Simulation summary

At the r2SCAN level, cubic K2HfTeO6 (Fm-3m) shows a cell parameter a of 8.008 Å.
At the r2SCAN level, orthorhombic HgZn3Te4 (Pmn2_1) shows a cell parameter a of 8.775 Å, a cell length b of 7.598 Å and a unit-cell edge length c of 7.229 Å.
At the r2SCAN level, Nb_Si in Cr3Si-type trimolybdenum silicide (25% Nb) shows a cell parameter a of 4.941 Å, a mean distance between the dopant and its 12 nearest neighbours of 2.821 Å and a ΔV/V (per-atom volumes) of 3.630 %.
According to r2SCAN, tetragonal TiPd6In (P4/mmm) has a cell parameter a of 3.950 Å and a unit-cell edge length c of 7.879 Å.
At the r2SCAN level, Bi2Si3O9 (P63/m) shows a cell parameter a of 6.844 Å and a unit-cell edge length c of 9.510 Å.
According to PBEsol, a slab model of the (100) surface of germanium(II) telluride (GeTe) (about 12 Å thick) has a cell parameter a of 4.179 Å, a cell length b of 4.179 Å, an avg. NN distance r_NN of 2.751 Å and a vertical distance between the top and bottom atoms of 8.994 Å.
According to r2SCAN, monoclinic AgInSn (P2/m) has a cell parameter a of 6.857 Å, a cell length b of 3.080 Å and a unit-cell edge length c of 6.873 Å.
At the r2SCAN level, tetragonal La2CuZn4Ga3 (P-4m2) shows a cell parameter a of 4.309 Å and a unit-cell edge length c of 10.32 Å.
According to r2SCAN, Ca_Pt in tetragonal diplatinum silicide (1 in 16) has a cell parameter a of 4.087 Å, a unit-cell edge length c of 5.704 Å, a mean distance between the dopant and its 10 nearest neighbours of 2.790 Å and a ΔV/V (per-atom volumes) of 2.806 %.
At the r2SCAN level, triclinic CaNbO4 (P-1) shows a cell parameter a of 5.294 Å, a cell length b of 5.419 Å, a unit-cell edge length c of 6.419 Å, a ρ_calc of 3.849 g/cm3, an avg. NN distance r_NN of 1.889 Å and a shortest interatomic distance of 1.439 Å.
At the r2SCAN level, Si_Ni in ilmenite-type nickel titanium trioxide (1 in 8) (remark: not the ground state) shows a cell parameter a of 5.003 Å, a unit-cell edge length c of 13.66 Å, a mean distance between the dopant and its 6 nearest neighbours of 1.829 Å and a ΔV/V (per-atom volumes) of -1.328 %.
According to r2SCAN, Mo_Nb (site 4 of 4) in orthorhombic Ta2Nb6AsP7 (Amm2) (1 in 12) has a cell parameter a of 3.351 Å, a cell length b of 6.676 Å, a unit-cell edge length c of 22.90 Å, a mean distance between the dopant and its 6 nearest neighbours of 2.531 Å and a ΔV/V (per-atom volumes) of -0.730 %.
At the r2SCAN level, P_C (site 2 of 4) in monoclinic Ti4Ta3NbC8 (C2/m) (6.25% P) shows a cell parameter a of 20.58 Å, a cell length b of 3.144 Å, a unit-cell edge length c of 5.446 Å, a mean distance between the dopant and its 6 nearest neighbours of 2.357 Å and a ΔV/V (per-atom volumes) of 2.882 %.
At the HSE06 level, As_N (next to 2 Ga and 2 In) in monoclinic In2Ga2AlN5 (Cm) (1 in 25) shows a cell parameter a of 11.04 Å, a cell length b of 3.313 Å, a unit-cell edge length c of 8.168 Å, a mean distance between the dopant and its 4 nearest neighbours of 2.360 Å and a ΔV/V (per-atom volumes) of 2.743 %.
According to PBEsol, Au substituting for Fe in Hf2Fe3Pt (P63/mmc) (1 in 18) (remark: doubtful) has a cell parameter a of 4.899 Å, a unit-cell edge length c of 8.360 Å, a mean distance between the dopant and its 12 nearest neighbours of 2.772 Å and a ΔV/V (per-atom volumes) of 1.581 %.
At the r2SCAN level, Tl_Hg in monoclinic Cu2HgGeSe2Te2 (C2) (1 in 4) shows a cell parameter a of 12.87 Å, a cell length b of 6.046 Å, a unit-cell edge length c of 6.037 Å, a mean distance between the dopant and its 4 nearest neighbours of 2.918 Å and a ΔV/V (per-atom volumes) of 1.347 %.